Computed values

Calculations on interstitial Na at the 90° Shockley partial in Si (space group Fd-3m) (Burgers vector 1/6⟨112⟩, line along ⟨110⟩, glide plane (111), core structure: glide set, with the single-period reconstruction, one defect per 15.4 Å of line) with DFT-r2SCAN (remark: this method missed its lab check; the clean core has a lower form, which was corrected for) yield a binding energy to the dislocation (positive if they attract, charge +1) of 1.34 eV.